crystal  space group  system  method  remark  result
wurtzite BeO  P63mc  interstitial F, charge -1, no free-carrier scattering, 1e20 defects/cm³  r²SCAN + T-matrix and Boltzmann transport  this method missed its lab check on dopants that give free carriers; the defect's scattering is probably a little low  average phonon-defect scattering rate at 3 THz 2.7 ns⁻¹; average phonon-defect scattering rate at 4 THz 10 ns⁻¹; average phonon-defect scattering rate at 6 THz 110 ns⁻¹; average phonon-defect scattering rate at 8 THz 280 ns⁻¹; average phonon-defect scattering rate at 12 THz 170 ns⁻¹; average phonon-defect scattering rate at 16 THz 190 ns⁻¹
zinc-blende AlSb  -  Ta<sub>i</sub>  DFT-HSE06  -  nearest-neighbour Ta–Al distance, charge state +2 2.79 Å; nearest-neighbour Ta–Al distance, charge state +1 2.65 Å; nearest-neighbour Ta–Al distance, charge state 0 2.63 Å
initially bare TiN(100), then modified (N replaced by 2 O: 1.4 per nm²)  -  recoil ejection of O from the surface, one trajectory with 8.362 eV imparted along the outward normal to the topmost atom, O, held to the surface by 1 O-Ti bond, 0.71 nm² surface cell at 0 K  r²SCAN molecular dynamics  -  sphere-integrated magnetic moment on the O after 5.7 fs 0.00 μB; sphere-integrated magnetic moment on the O after 13.02 fs 0.88 μB; sphere-integrated magnetic moment on the O after 20.68 fs 1.00 μB; sphere-integrated magnetic moment on the O after 32.07 fs 1.13 μB; sphere-integrated magnetic moment on the O after 46.01 fs 1.21 μB; sphere-integrated magnetic moment on the O after 59.14 fs 1.24 μB
In-Ga-Zn oxide (amorphous, 3:1:2 metal atomic ratio)  -  In atom (bonded to 5 O; to 6 O without the defect; 2.51 Å from the defect) at an O vacancy holding one H (charge +1; as H on metal; the missing O was bonded to 1 In, 1 Ga and 2 Zn; nearest metals Zn at 2.0 Å, Zn at 2.0 Å, In at 2.5 Å, Ga at 2.9 Å and Ga at 3.2 Å)  HSE06 on r²SCAN geometries  such values missed their lab check, which had only other elements; a learned potential made the glass  C_Q(¹¹⁵In) 235 MHz
the gas-phase ion-pair formation e⁻ + Nb(O)H → NbH⁺ + O⁻ + e⁻  -  -  B2GP-PLYP-D3(BJ)//ωB97X-D3(BJ)  not checked against measurements  0 K thermochemical threshold energy 13.40 eV
interstitial O<sub>2</sub> in low-density a-InGaZnO<sub>4</sub> (5.53 g/cm³)  -  site beside a cavity, triplet O<sub>2</sub> when q = 0, metal-bonded through only one O, O–Zn bond length 2.38 Å  DFT-HSE06  a learned potential made the glass; not checked against measurements, and a related check on crystals missed; one site in one model  (0/2-) CTL below the CBM 0.37 eV; (0/-) CTL below the CBM 0.56 eV; (-/2-) CTL below the CBM 0.17 eV
Cu(111) with F at the transition state for inward diffusion  -  F coverage 2.0 atoms/nm², between the most stable surface site and the most stable subsurface site up to 2.15 Å deep  rev-vdW-DF2  -  wavenumber ν̃ of the lower of two localised F modes across the path in a static lattice 228 1/cm; higher of the two F vibrational frequencies perpendicular to the path (host atoms fixed) 288 1/cm
SiH<sub>2</sub>CH<sub>3</sub>* → SiHCH<sub>3</sub>* + H* on Co/Si-terminated CoSi<sub>2</sub>(110)  -  -  harmonic transition-state theory on r²SCAN+rVV10//rev-vdW-DF2  the same calculation in rev-vdW-DF2 missed its lab check on barriers  log10 of the rate constant of the forward reaction in s⁻¹ at 200 °C 11.6; log10 of the rate constant of the forward reaction in s⁻¹ at 300 °C 11.9; log10 of the rate constant of the forward reaction in s⁻¹ at 400 °C 12.2; common logarithm of the rate constant of the back reaction in s⁻¹ per site, at 300 °C and unit coverages 10.3
a-SiO<sub>2</sub> with a surface OH coverage of 4.1 per nm²  -  reaction [C5H13O2Si]* + Mo(PhEt)2 → [C5H13O2Si]Mo(PhEt)* + PhEt (Mo(PhEt)2 = bis(ethylbenzene)molybdenum) at a full inhibitor layer of trimethoxy(propyl)silane (bound by Si(nPr)(OMe)3 + H* → SiC5H13O2* + CH4O; 2.8 per nm²), less one molecule per cell,, 1.45 nm² surface unit cell, gas-phase pressure of 10 Pa  transition-state theory on HSE06-D3(BJ)//r²SCAN+rVV10  not checked against measurements; from a constrained structure, not a true saddle; one patch of a glass that a learned potential made; the constraint may raise the top; the slab has a lower form; with estimated vibrations  log10 k<sub>fwd</sub> (k<sub>fwd</sub> in s⁻¹, adsorbed reactant) at 250 °C -15.4
the reaction SiHCH3* → SiCH3* + H* on Si-terminated PtSi(011) (axes b < a < c)  -  -  rev-vdW-DF2  not checked against measurements  surface reaction energy ΔE, each adsorbate in its own cell -0.48 eV
V_O–N complex near the a-Al<sub>2</sub>O<sub>3</sub>/a-InGa<sub>3</sub>Zn<sub>2</sub>O<sub>8</sub> interface  -  d<sub>int</sub> = 0.3 Å (in a-InGa<sub>3</sub>Zn<sub>2</sub>O<sub>8</sub>, from interface #1)  DFT-r2SCAN  one site in one model; a metastable level in HSE06; the glass itself may hold the carrier; includes a wider rearrangement of the stack; the same calculation in HSE06 missed its lab check  (+2/+1) charge transition level above the VBM of amorphous InGa<sub>3</sub>Zn<sub>2</sub>O<sub>8</sub> 1.45 eV
antiparallel-stacked PtSe<sub>2</sub> bilayer (interlayer sliding, AbC AcB → AbC BaC)  -  at 1 GPa vertical pressure, sites listed from the bottom up, capitals for anions  r²SCAN+rVV10  not checked against measurements  in-plane lattice constant held at the single-layer value 3.687 Å; change in the vacuum-to-vacuum electric potential difference, top minus bottom -196.5 mV; switchable 2D polarization (half the absolute change in out-of-plane dipole moment per unit area) 0.870 pC/m; interlayer sliding barrier 35.30 meV per unit cell; area-normalised energy barrier to interlayer sliding 2.998 meV/Å²; ideal interlayer shear strength 712 MPa